Computed values

| formula | space group | method | result |
|---|---|---|---|
| spinel Lu2CdS4 | - | r2SCAN | centre of gravity of the occupied S 3p states with respect to the top of the valence band -1.93 eV |
| LaAuS2 | Pbcm, #57 | r2SCAN | centre of gravity of the occupied S 3p states with respect to the top of the valence band -2.69 eV |
| ordered InSb0.5As0.5 | I-42d, #122 | r²SCAN+rVV10 | centre of gravity of the occupied Sb 5p states with respect to the top of the valence band -2.38 eV; As 4s electron count per atom (filled states) 1.5; centre of gravity of the occupied As 4s states with respect to the top of the valence band -10.84 eV; As 4p electron count per atom (filled states) 3.7; centre of gravity of the occupied As 4p states with respect to the top of the valence band -2.79 eV |
| PdGa2I6Br2 | C2/m, #12 | r²SCAN+rVV10 | centre of gravity of the occupied I 5p states with respect to the top of the valence band -1.76 eV; Br 4p electron count per atom (filled states) 5.3; centre of gravity of the occupied Br 4p states with respect to the top of the valence band -1.71 eV |
| Ba4SiSb4 | P42/nmc, #137 | r²SCAN+rVV10 | centre of gravity of the occupied Sb 5p states with respect to the top of the valence band -1.48 eV |
| NaAgPuS3 | P21/m | r2SCAN | centre of gravity of the occupied S 3p states with respect to the top of the valence band -2.32 eV |
| CdIn2I2Cl2 | C2/m, #12 | r²SCAN+rVV10 | centre of gravity of the occupied I 5p states with respect to the top of the valence band -1.77 eV; Cl 3p electron count per atom (filled states) 5.5; centre of gravity of the occupied Cl 3p states with respect to the top of the valence band -3.20 eV |
| Cs2AuICl6 | I4/mmm, #139 | r²SCAN+rVV10 | centre of gravity of the occupied Cl 3p states with respect to the top of the valence band -3.49 eV |
| CsTlCu2Se2 | Cmcm, #63 | r²SCAN+rVV10 | centre of gravity of the occupied Cu 3d states with respect to the top of the valence band -2.14 eV; Se 4p electron count per atom (filled states) 4.8; centre of gravity of the occupied Se 4p states with respect to the top of the valence band -2.21 eV |
| Pb2YUS6 | R3, #146 | r²SCAN+rVV10 | centre of gravity of the occupied U 5f states with respect to the top of the valence band -0.85 eV; S 3p electron count per atom (filled states) 4.6; centre of gravity of the occupied S 3p states with respect to the top of the valence band -1.98 eV |
| K2BiGaI6 | R3, #146 | r²SCAN+rVV10 | centre of gravity of the occupied Ga 4s states with respect to the top of the valence band -4.04 eV; Ga 4p electron count per atom (filled states) 1.2; I 5p electron count per atom (filled states) 5.4; centre of gravity of the occupied I 5p states with respect to the top of the valence band -2.36 eV |
| TlHgGaCl4 | C2/m, #12 | r²SCAN+rVV10 | centre of gravity of the occupied Ga 4s states with respect to the top of the valence band -9.04 eV; Ga 4p electron count per atom (filled states) 1.5; Cl 3p electron count per atom (filled states) 5.4; centre of gravity of the occupied Cl 3p states with respect to the top of the valence band -2.75 eV |